At the mBJ level, AlBP2 (#6) (+0.5% [001] uniaxial strain) shows a directionally averaged hole effective mass (harmonic mean) of 0.425 m0. At the PBE+D3(BJ) level, LiInBr2I2 (#10) (remark: doubtful) shows a directionally averaged hole effective mass (harmonic mean) of 0.854 m0. According to WC, wurtzite aluminum nitride (#186) ((10-10)-plane biaxial strain: -2.4%, cell clamped out of plane) has a directionally averaged hole effective mass (harmonic mean) of 0.676 m0. According to LDA, ZrSi5C6 (#156) has a directionally averaged hole effective mass (harmonic mean) of 0.264 m0. At the GGA-PBE level, Sc4GaAl2N7 (#160) shows a directionally averaged hole effective mass (harmonic mean) of 0.610 m0. At the PBE+D3 level, LiBiSe2 (#99) shows a directionally averaged hole effective mass (harmonic mean) of 0.166 m0. At the LAK level, β-tridymite SiO2 (P63/mmc) (remark: doubtful) shows a directionally averaged hole effective mass (harmonic mean) of 1.540 m0. According to GGA-PBEsol, novgorodovaite (CaCH2O3Cl) (remark: doubtful) has a directionally averaged hole effective mass (harmonic mean) of 2.790 m0. At the GGA-PBEsol level, SrCaTi2O6 (#99) (in the unit cell of SrPbTi2O6) (remark: doubtful) shows a directionally averaged hole effective mass (harmonic mean) of 1.414 m0. At the GGA-PBE level, sodium hexafluoroantimonate(V) (#225) (remark: doubtful) shows a directionally averaged hole effective mass (harmonic mean) of 5.297 m0. According to GGA-PBEsol, Cd2MgF6 (#164) (remark: doubtful) has a directionally averaged hole effective mass (harmonic mean) of 7.682 m0. At the GGA-PBEsol level, InGa4AlN6 (#156) (-3% [0001] uniaxial strain, lateral dimensions fixed) shows a directionally averaged hole effective mass (harmonic mean) of 0.676 m0, an elastic strain energy of 12.75 meV per atom and a longitudinal stress in uniaxial tension (+) or compression (−) of -11.38 GPa. At the GLLB-SC level, SrC2N2S2 (#15) (remark: doubtful) shows a directionally averaged hole effective mass (harmonic mean) of 1.734 m0. According to GGA-PBE, LaFeGa2O6 (#121) has a directionally averaged hole effective mass (harmonic mean) of 1.002 m0 and a maximum atom-resolved spin moment of 4.113 μB. According to GGA-PBEsol, cesium magnesium tribromide (#194) (in the unit cell of CsCdBr3) has a directionally averaged hole effective mass (harmonic mean) of 1.415 m0. According to LAK, ordered AlSb0.75As0.25 (#215) has a directionally averaged hole effective mass (harmonic mean) of 0.212 m0. At the LDA level, Mg3SeTe2 (#44) (remark: doubtful) shows a directionally averaged hole effective mass (harmonic mean) of 0.723 m0. According to rev-vdW-DF2, NbW2ReS8 (Pmm2) (-0.8% uniaxial strain along [001]) has a directionally averaged hole effective mass (harmonic mean) of 0.770 m0, an elastic strain energy of 0.803 meV per atom and a longitudinal stress in uniaxial tension (+) or compression (−) of -1.724 GPa. At the r²SCAN+rVV10 level, ScHO2 (#36) (at a pressure of 6 GPa) (remark: doubtful) shows a directionally averaged hole effective mass (harmonic mean) of 1.015 m0. At the GGA-PBE level, GaAlBP3 (#156) shows a directionally averaged hole effective mass (harmonic mean) of 0.346 m0. At the GGA-PBEsol level, monoclinic Ba2BiTaO6 (remark: doubtful) shows a directionally averaged hole effective mass (harmonic mean) of 0.421 m0. In experiments on unstrained Cu2O (Pn-3m), the hole mass is 0.56 m_e. According to GGA-PBEsol, Cu2O (Pn-3m) (-1% uniaxial strain along [110]) has a directionally averaged hole effective mass (harmonic mean) of 0.355 m0, an elastic strain energy of 0.023 meV per atom and a longitudinal stress in uniaxial tension (+) or compression (−) of -0.085 GPa. According to r²SCAN, Na2TaNbO6 (#123) (remark: doubtful) has a directionally averaged hole effective mass (harmonic mean) of 1.602 m0. At the GLLB-SC level, trirutile-type magnesium tantalate shows a directionally averaged hole effective mass (harmonic mean) of 1.896 m0.